| Crystal | Symmetry | System | Method | Remark | Result |
|---|---|---|---|---|---|
| SbSiTe3 | R-3 | (0001) surface | the study of adsorption in HSE06 (starting from r²SCAN+rVV10's structures) | - | adsorption energy E<sub>ads</sub> of CO calculated with the HSE06 hybrid functional 0.00 eV |
| ScPtGa | Pnma | (210) surface | the study of adsorption in HSE06 (starting from r²SCAN's structures) | - | adsorption energy E<sub>ads</sub> of CO calculated with the HSE06 hybrid functional -1.182 eV |
| Sr<sub>2</sub>MnSn<sub>2</sub>O<sub>8</sub> | C2/m | (100) facet | the study of adsorption in HSE06 (starting from r²SCAN's structures) | - | adsorption energy E<sub>ads</sub> of CO calculated with the HSE06 hybrid functional -0.30 eV |
| tetradymite Bi<sub>2</sub>Te<sub>2</sub>S | - | (0001) facet, slab: large | the study of adsorption in HSE06 (starting from r²SCAN+rVV10's structures) | - | adsorption energy E<sub>ads</sub> of CO calculated with the HSE06 hybrid functional 0.01 eV |
| AlTaO4 | Pbcn | (001) surface | the study of adsorption in HSE06 (starting from r²SCAN's structures) | - | adsorption energy E<sub>ads</sub> of CO calculated with the HSE06 hybrid functional -0.42 eV |
| chalcopyrite CdSnP<sub>2</sub> | I-42d | (110) facet | the study of adsorption in HSE06 (starting from r²SCAN's structures) | - | adsorption energy E<sub>ads</sub> of CO calculated with the HSE06 hybrid functional -0.50 eV |
| GeSb4Se7 | P-3m1 | (0001) surface | the study of adsorption in HSE06 (starting from r²SCAN+rVV10's structures) | - | adsorption energy E<sub>ads</sub> of CO calculated with the HSE06 hybrid functional -0.03 eV |
| AgSn<sub>2</sub>Te<sub>3</sub> | P-3m1 | (01-12) facet, slab: large | the study of adsorption in HSE06 (starting from r²SCAN+rVV10's structures) | - | adsorption energy E<sub>ads</sub> of CO calculated with the HSE06 hybrid functional 0.00 eV |
| Hf<sub>4</sub>ZrN<sub>6</sub> | Cmcm | (130) facet | the study of adsorption in HSE06 (starting from r²SCAN's structures) | - | adsorption energy E<sub>ads</sub> of CO calculated with the HSE06 hybrid functional -1.532 eV |
| Na<sub>6</sub>In<sub>5</sub>SnSb<sub>6</sub> | P31m | (0001) facet | the study of adsorption in HSE06 (starting from r²SCAN's structures) | on one of two sides that nearly tie | adsorption energy E<sub>ads</sub> of CO calculated with the HSE06 hybrid functional -0.09 eV; HSE06 adsorption energy of H relative to that of CO 0.02 eV |
| TlPaO<sub>3</sub> | Pm-3m | (100) facet | the study of adsorption in HSE06 (starting from r²SCAN's structures) | - | adsorption energy E<sub>ads</sub> of CO calculated with the HSE06 hybrid functional -0.30 eV |
| Ti<sub>2</sub>Si<sub>2</sub>O<sub>7</sub> | C2/m | (110) facet | the study of adsorption in HSE06 (starting from r²SCAN's structures) | - | adsorption energy E<sub>ads</sub> of CO calculated with the HSE06 hybrid functional -0.54 eV |